Computed values

Task: estimate the r2SCAN with spin-orbit coupling, by independent particles and with the shift to HSE06's gap, at long wavelengths result for Ga$_5$As$_5$H$_5$I$_2$BrCl$_2$ [P3m1] (gap: HSE06, wavelength: 589, thickness: 500).
Answer: long-wave refractive index by independent particles with spin-orbit coupling 2.41 and long-wave birefringence by independent particles with spin-orbit coupling 0.292

Q: What does r2SCAN with spin-orbit coupling, by independent particles and with the shift to HSE06's gap, at long wavelengths give for Tc$_3$GaAl$_2$Si$_3$ [Pmmn] (gap: HSE06, wavelength: 1550, thickness: 500)?
A: The long-wave refractive index by independent particles with spin-orbit coupling is 3.99 and the long-wave birefringence by independent particles with spin-orbit coupling is 0.282.